r2SCAN+rVV10 with HSE06 band edges gives Sb2Te2Se/InSe bilayer a barrier height for electrons going from InSe to Sb2Te2Se of -0.411 eV.
r2SCAN+rVV10 with HSE06 band edges predicts that Ir(001) bonded to monoclinic tungsten trioxide-type WO3(001) has an electron injection barrier of 0.351 eV.
r2SCAN+rVV10 predicts that cubic ZrC(100)/orthorhombic CuTe(001) has an interfacial work of separation of 0.500 J/m², a shortest nearest-neighbor distance across the interface of 3.24 Å and a contact potential Vc of -0.598 eV.
r2SCAN+rVV10 with HSE06 band edges gives I-42d AgAlSe2(110) on Cmcm SnSe(010), fit 2 a barrier height for holes going from AgAlSe2 to SnSe of -1.07 eV and a barrier height for electrons going from SnSe to AgAlSe2 of 0.752 eV.
r2SCAN+rVV10 predicts that cubic Ag(110)/orthorhombic Ba3P4(010) (remark: this method failed a lab check: work of separation) has an interfacial work of separation of 0.975 J/m².
r2SCAN+rVV10 gives R-3 Mo3Te4(10-11) on P2/c ScNbO4(010) a shortest nearest-neighbor distance across the interface of 2.36 Å and an interface dipole potential step ΔV of 0.292 eV.
r2SCAN+rVV10 with HSE06 band edges gives cubic Ge(110) grown on cubic GaAs(110) a barrier height for holes going from Ge to GaAs of 0.589 eV and a barrier height for electrons going from GaAs to Ge of -0.0463 eV. As measured, the interface of GaAs with Ge has a conduction band offset of 0.15 eV (in size, p-Ge on N,P-GaAs, C-V intercept). As measured, the interface of Ge with GaAs has a valence band offset of 0.49 eV (in size, average over several faces, amorphous and crystalline Ge, photoemission).
r2SCAN with HSE06 band edges gives AlNi on amorphous HfO2 (remark: a learned potential made the glass; doubtful) a hole injection barrier of 4.07 eV.
r2SCAN+rVV10 with HSE06 band edges gives tetragonal HfO2(100) grown on tetragonal AlGaAs2(100) [zincblende (110)], lattice match 2 a barrier height for holes going from HfO2 to AlGaAs2 of -4.18 eV and a barrier height for electrons going from AlGaAs2 to HfO2 of 0.371 eV.
r2SCAN with HSE06 band edges predicts that a Sc3Hf gate electrode on amorphous ZrO2 (remark: a learned potential made the glass; doubtful) has a hole injection barrier of 4.29 eV.
r2SCAN+rVV10 predicts that rhombohedral Ga2O3(0001)/tetragonal TeO2(101) has an interfacial work of separation of 1.29 J/m², a shortest nearest-neighbor distance across the interface of 1.89 Å and an interface dipole potential step ΔV of 1.11 eV.
r2SCAN+rVV10 predicts that TaN(10-10) (P-6m2)/W(100) (Im-3m) has an interfacial work of separation of 3.72 J/m², a shortest nearest-neighbor distance across the interface of 2.03 Å and a contact potential Vc of 1.12 eV.
r2SCAN+rVV10 with HSE06 band edges gives LaOCl/Bi2Se3 bilayer (remark: this method failed a lab check: barrier for holes) a barrier height for holes going from Bi2Se3 to LaOCl of 1.73 eV.
r2SCAN+rVV10 predicts that R-3m BaTiF6(10-10) on F-43m BN(110) has an interfacial work of separation of 0.690 J/m², a shortest nearest-neighbor distance across the interface of 1.47 Å and an interface dipole potential step ΔV of -1.78 eV.
r2SCAN+rVV10 with HSE06 band edges predicts that the TiN(110)/1L α-In2Se3 (octahedral In down) junction (remark: the sheet didn't stay whole; this method failed a lab check: a barrier's change between two contacts, against spectra) has an electron injection barrier of -0.0563 eV and a hole injection barrier of 1.59 eV.
r2SCAN+rVV10 with HSE06 band edges gives monolayer BiOBr on Ir(100) (remark: this method failed a lab check: a barrier's change between two contacts, against spectra) an electron injection barrier of -0.238 eV and a hole injection barrier of 3.35 eV.